DFT results

Formula & Space group & Case & Theory & Remark & Result & expt. \\
\hline
Ag & - & (0001) slab, about 7 Å thick & r2SCAN+rVV10 & doubtful & N(E) within ~0.2 eV of E$_{F}$ 0.291 states/eV per atom & - \\
ReFe$_{3}$ & P6$_{3}$/mmc & (0001) surface plane, 4.0 Å film & GGA-PBE & doubtful: it includes the strain energy of another functional's geometry & surface energy per unit area 2.80 J m-2 & - \\
InGaN$_{2}$ & P$\bar{4}$m2 & tin replacing indium, under -0.5% of biaxial strain in the (001) plane (on the ordered crystal's own axes), 1 in 8 & PET-OMAD-S (machine-learned potential) & - & energy of substitution -0.03 eV & - \\
Sc$_{2}$Ge$_{2}$S$_{5}$ & P$\bar{3}$m1 & - & HSE & - & calculated energy gap 1.38 eV & - \\
1T-HfS$_{2}$ & P$\bar{3}$m1 & under -3% of biaxial strain in the (0001) plane & DFT-LDA & - & calculated width of the largest electronic gap close to E$_{F}$ 0.459 eV; calculated E$_{gap}$ (HOMO-LUMO) 0.459 eV & unstrained HfS2 (P-3m1): band gap = 1.96 eV \\
Pb$_{3}$ZrTi$_{2}$O$_{9}$ & P4mm & neutral titanium vacancy (site 1 of 2), 30-atom cell & DFT-LDA & - & mean outward relaxation of the nearest neighbours around the defect 0.121 Å; largest atomic shift in the host crystal 0.317 Å & - \\
BaPb$_{2}$Zn$_{3}$O$_{6}$ & C2 & - & MACE-MPA-0 (machine-learned potential) & - & B$_{0}$ 79 GPa & - \\
Ti$_{5}$CN$_{4}$ & C2/m & neutral titanium vacancy (next to 6 N), 30-atom cell, from the pure elements & DFT-LDA & - & formation energy 4.38 eV & - \\
CsRb$_{3}$Cl$_{4}$ & Pm$\bar{3}$m & - & PBEsol+D3 & - & calculated energy gap 4.60 eV & - \\
C15 ScAl$_{2}$ & - & zirconium replacing scandium, 1 in 8 & r²SCAN & - & unit-cell parameter a 7.547 Å; average of the 16 shortest interatomic distances from the doping site 3.153 Å; relative variation of the volume per atom -0.384 % & - \\
GaTeCl & Pnnm & two-dimensional (2D) nanosheet, 2 layers & PBE+D3(BJ) & - & electron effective mass 0.32 m0 & - \\
sellaite (MgF$_{2}$) & - & - & GGA-PBE & - & calculated energy gap 6.85 eV & optical gap = 11.8 eV (single crystal) \\